| Formula | Functional | Relaxation energy of the first added electron [eV] | Optical ionisation energy of the first captured electron [eV] |
|---|---|---|---|
| fourfold vacancy beside Y in HfO2 at Δμ(O) = −4.5 eV | VASP (PBEsol, Makov-Payne) | 1.04 | 2.70 |